DFT results

[RPBE] single Cu adatom on Co(0001) with Bi in a quarter of its top layer (remark: the added element's arrangement is assumed): distance to the nearest Co atom (at the easiest hop's saddle) = 2.36 Å, height above the clean surface's outermost atom (at the easiest hop's saddle) = 1.03 Å, Bader charge (at the easiest hop's saddle) = 0.01 e, magnitude of its Hirshfeld spin moment (at the easiest hop's saddle) = 0.07 μB
[ωB97M-V//ωB97X-D3(BJ)] gaseous RuCl2(CO), name: carbonyldichlororuthenium: ground-state spin multiplicity = 3
[ωB97M-V/SMD//B3LYP-D4] aqueous cleavage of the Si-B bond of SiH2(OH)-BH3⁻ (a cluster model of boron-doped silicon) by OH⁻, 3 further explicit waters, etchant at 1 mol/L, direct path with no adduct (remark: this method missed its lab check; continuum solvation is poor at so high a charge): Gibbs energy of the reactant complex relative to the separated reactants (25 °C) = 25.5 kJ/mol, Gibbs energy of the first transition state relative to the separated reactants (H transfer, 25 °C) = 159.1 kJ/mol, Gibbs energy of the intermediate relative to the separated reactants (with the bond whole, 25 °C) = 72.7 kJ/mol, Gibbs energy of the second transition state relative to the separated reactants (Si-O forms, Si-B breaks and H transfer, 25 °C) = 86.1 kJ/mol, Gibbs energy of the product complex relative to the separated reactants (25 °C) = -99.5 kJ/mol
[DD-RSH-CAM] h-boron nitride (P6₃/mmc, hexagonal), Mnᵢ (remark: a lower state may be missing; this method missed its lab check on levels): zero phonon line (hole capture at charge +1) = 3.44 eV, relaxation energy (hole capture at charge +1) = 0.55 eV, mean phonon energy (hole capture at charge +1) = 119 meV, lower bound on the Huang Rhys factor (hole capture at charge +1) = 4.6, classical barrier to nonradiative capture (hole capture at charge +1) = 3.81 eV, emission peak if radiative (hole capture at charge +1) = 2.89 eV
[transition-state theory with Eckart tunneling on PW6B95-D3(BJ)//ωB97X-D3(BJ)] gas-phase silylation reaction Pt(CH₂CHCH₂)₂ + SiH₄ → Pt(CH₂CHCH₂)(SiH₃) + CH₃CHCH₂ (remark: not checked against measurements; part of the path wasn't followed, so the barrier may be higher; the pair may be trapped as a complex): log10 of the rate constant in cm³ molecule⁻¹ s⁻¹ (100 °C, high-pressure limit) = -19.0, log10 of the rate constant in cm³ molecule⁻¹ s⁻¹ (200 °C, high-pressure limit) = -17.5, log10 of the rate constant in cm³ molecule⁻¹ s⁻¹ (300 °C, high-pressure limit) = -16.5, log10 of the rate constant in cm³ molecule⁻¹ s⁻¹ (400 °C, high-pressure limit) = -15.8
[a mean-field microkinetic model on rev-vdW-DF2 (worse than guessing on published processes)] thermal ALD of TiSi2 on Si-terminated C54-TiSi2(111) from TiBr4, then SiH4, then H2, doses: 10 Pa for 2 s then 100 Pa for 10 s then 100 Pa for 10 s, with 5 s purges (remark: this model missed its lab check; some by-products' volatility is assumed; saturation is unsure, as dense layers rebuild the surface; self-limited growth): net Si growth per cycle (100 °C) = 0.46 atoms/nm², net Ti growth per cycle (100 °C) = 0.23 atoms/nm², net Si growth per cycle (200 °C) = 0.49 atoms/nm², net Ti growth per cycle (200 °C) = 0.25 atoms/nm², net Si growth per cycle (300 °C) = 2.9 atoms/nm², net Ti growth per cycle (300 °C) = 1.5 atoms/nm²
[transition-state theory on RPBE//r2SCAN+rVV10] bare Al(111), reaction SiMe3* → SiMe2* + Me* (further dissociation; following SiMe3(NMe2) → SiMe3* + NMe2*; the grafted Si is bonded to one Al of the surface), 1.10 nm² cell (remark: not checked against measurements): log10 of the rate constant of crossing the barrier in s⁻¹ (from the start of the path, 100 °C) = -4.8, log10 of the rate constant of crossing the barrier in s⁻¹ (from the start of the path, 200 °C) = -1.1, log10 of the rate constant of crossing the barrier in s⁻¹ (from the start of the path, 300 °C) = 1.3, log10 of the rate constant of crossing the barrier in s⁻¹ (from the start of the path, 400 °C) = 3.0
[r2SCAN+rVV10] SiCl₄ + clean bixbyite Y₂O₃(111) system, coverage 0.52 per nm², intact (remark: at best metastable, as a reacted form is lower in r2SCAN+rVV10): net Bader charge on the adsorbate = -0.02 e, vacuum level shift on adsorption = -0.32 eV